DFT results

## MnNi₆Zn (space group P-6m2), neutral Ni vacancy (site 2 of 2), relative to the pure elements, supercell of 24 atoms
HSE results
remark: doubtful: it includes the strain energy of another functional's geometry
formation energy: 1.15 eV